{"compound": "neptunyl(VI) fluoride", "space_group": "R-3m", "system": "+3% uniaxial strain along [11-20]", "method": "HSE06+D3(BJ)", "average volume per atom [Å³/atom]": 15}